Calculations on the reaction Co(CO)3(NO) → Co(CO)2(NO)* + CO at a full inhibitor layer of (dimethylamino)trimethylsilane (bound by SiMe3(NMe2) + H* → SiC3H9* + C2H7N; 2.8 per nm²) on amorphous SiO2 with 4.1 OH per nm² (1.45 nm² cell) with r²SCAN+rVV10 (remark: one patch of a glass that a learned potential made; the slab has a lower form) yield a Bader charge of the reacting O atom at the transition state of -1.67 e, a Bader charge of the reacting Co atom at the transition state of 0.80 e and a Bader charge of the reacting C atom at the transition state of 1.20 e.
With r²SCAN+rVV10, we obtain for the reaction Mo(NMe2)4 → Mo(NMe2)3* + NMe2* (Mo(NMe2)4 = tetrakis(dimethylamido)molybdenum) on amorphous HfO2 film surface with an areal OH density of 6.7/nm² (1.19 nm² cell) (remark: a structure isn't fully relaxed; crowded by its periodic images; one patch of a glass that a learned potential made; other bonds change too) a Bader charge of the reacting O atom at the transition state of -1.31 e, a Bader charge of the reacting Hf atom at the transition state of 2.72 e, a Bader charge of the reacting Mo atom at the transition state of 1.90 e and a Bader charge of the reacting N atom at the transition state of -1.22 e.
Calculations on the reaction MeSO3H → O3SMe* + H* (by O-H scission; MeSO3H = methanesulfonic acid) on Ru (0001), bare (1.01 nm² cell) with r²SCAN+rVV10 yield a Bader charge of the reacting O atom at the transition state of -1.29 e and a Bader charge of the reacting H atom at the transition state of 0.35 e.